DFT results

DFT (r2SCAN) predicts that the (010) surface plane of Fe5Ga in Cmmm, no. 65 (Fe-terminated, with Fe and Fe beneath) has a work function of 4.76 eV.

hybrid DFT (HSE06) gives the (100) surface plane of InAl3Sb4 in P-43m, no. 215 (terminated by a half layer of InAl, with 2 Sb beneath, from the bulk band edges) an electron affinity of 3.58 eV.

r2SCAN+rVV10 with HSE06 band edges gives a lithium atom occupying a calcium lattice site (Li_Ca) in Ba2CaAl2As4 in C2/m, no. 12 (growth conditions giving the lowest defect formation energy) a formation energy with Fermi level at valence band top (charge +1) of 1.60 eV, a formation energy with Fermi level at valence band top (charge 0) of 1.40 eV and a formation energy with Fermi level at valence band top (charge -1) of 1.44 eV.

DFT (r2SCAN) gives the (001) surface plane of cobaltite (cobalt arsenic sulfide) (As-terminated, with Co beneath, from the bulk band edges) an electron affinity of 4.54 eV.

hybrid DFT (HSE06) predicts that a manganese atom occupying a boron lattice site (Mn_B) in h-boron nitride in P6_3/mmc, no. 194 has a transition level above valence band (+1/0) of 1.80 eV, a transition level below conduction band (+1/0) of 3.72 eV, a transition level above valence band (0/-1) of 3.30 eV and a transition level below conduction band (0/-1) of 2.22 eV.

hybrid DFT (HSE06) gives a lithium atom occupying a strontium lattice site (Li_Sr) in Sr2ScGaS5 in Cmc2_1, no. 36 (4a position with (x, y, z) = (0, 0.12, 0)) a transition level above valence band (+1/-1) of 0.77 eV and a transition level below conduction band (+1/-1) of 2.16 eV.

r2SCAN with HSE06 band edges gives a magnesium atom occupying an indium lattice site (Mg_In) in indium antimonate (InSbO4) in P2_1/c, no. 14 (remark: further charges may be stable) a zero phonon line (electron capture at charge 0) of 1.76 eV, a relaxation energy (electron capture at charge 0) of 1.02 eV, a mean phonon energy (electron capture at charge 0) of 55 meV, a lower bound on the Huang Rhys factor (electron capture at charge 0) of 18.8, a classical barrier to nonradiative capture (electron capture at charge 0) of 0.13 eV and an emission peak if radiative (electron capture at charge 0) of 0.74 eV.

DFT (r2SCAN) predicts that the (111) surface of La6Mg23Sb in Fm-3m (ending in Mg over 4 Mg) has a work function of 3.67 eV.

DFT (r2SCAN) gives a single As ↔ Ni site swap in LaNi2AsN in Cmcm, no. 63 (charge: 0) an energy to exchange two nearby atoms of 3.04 eV.

r2SCAN with HSE06 band edges gives a barium atom occupying a rubidium lattice site (Ba_Rb) in RbTmO2 in R-3m, no. 166 (growth conditions giving the lowest defect formation energy) (remark: further charges may be stable) a formation energy with Fermi level in mid gap of 0.00 eV.

r2SCAN with HSE06 band edges predicts that a chromium atom occupying a zirconium lattice site (Cr_Zr) in Bi2ZnZrO6 in R3, no. 146 (growth conditions giving the lowest defect formation energy) has a formation energy with Fermi level at valence band top (charge +2) of -2.69 eV, a formation energy with Fermi level at valence band top (charge +1) of -1.24 eV, a formation energy with Fermi level at valence band top (charge 0) of 0.30 eV, a formation energy with Fermi level at valence band top (charge -1) of 2.08 eV, a formation energy with Fermi level at valence band top (charge -2) of 6.10 eV and a formation energy with Fermi level at valence band top (charge -3) of 9.98 eV.

r2SCAN+rVV10 gives the (100) surface of Y3Se4 in C2/m (ending in half a plane of Y over 2 Se) an outer atoms move out from slab middle (Y) of -0.46 Å.